r2SCAN+rVV10 predicts that the etch step (*Si)2(*SiH)SiH + HF(g) → (*Si)(*SiH)SiHF + *SiH (HF breaking the Si-Si back bond) on Si(100)-(2×1):H with one H on each dimer atom (surface area of 1.18 nm² per cell) (remark: not checked against measurements) has a ΔE_ads before reaction (negative if bound) of -0.23 eV and a ΔE_rxn (separated reactants → product) of -0.51 eV.

HSE06-D3(BJ)//r2SCAN+rVV10 with a ωB97M-V cluster correction gives the reaction BH3(g) → BH2* + H* (dissociative adsorption) at two bonded surface atoms (bare Ge and bare Ge) on Si(110) surface with all other surface sites capped by H (A = 1.25 nm² per surface cell) (remark: not checked against measurements) an adsorption energy of the reactant before it reacts (negative values mean binding) of -1.13 eV and a reaction energy ΔE, separated reactants → product of -1.49 eV.

RPBE//r2SCAN+rVV10 predicts that the reaction O-Mo(NtBu)2(NMe2)* + H → O-Mo(NtBu)2(NMeCH2)* + H2 (hydrogen abstraction by a radical; following O-H* + Mo(NtBu)2(NMe2)2 → O-Mo(NtBu)2(NMe2)* + HNMe2; the grafted Mo is bonded to one O of the surface) on α-cristobalite SiO2(101) with 4.9 single Si-OH groups per nm² (A = 1.63 nm² per surface cell) (remark: not checked against measurements) has an adsorption energy of the reactant before it reacts (negative values mean binding) of 0.05 eV, an energy of the separated products relative to the separated reactants of -0.85 eV, a ΔE_rxn from the separated reactants to the adsorbed products, prior to desorption of -0.81 eV and a desorption energy of the gas-phase product of -0.04 eV.

ωB97M-V//r2SCAN+rVV10 with a CCSD(T) cluster correction predicts that the reaction SiH2Cl2(g) + H* → SiH2Cl* + HCl(g) (exchange with a surface group; the two bonds swap partners) at a surface Ge atom on H-covered Ge(111) (1.25 nm² cell) (remark: not checked against measurements) has an adsorption energy of the reactant before it reacts (negative values mean binding) of -0.27 eV, an energy of the separated products relative to the separated reactants of 0.44 eV, a ΔE_rxn from the separated reactants to the adsorbed products, prior to desorption of 0.23 eV and a desorption energy of the gas-phase product of 0.21 eV.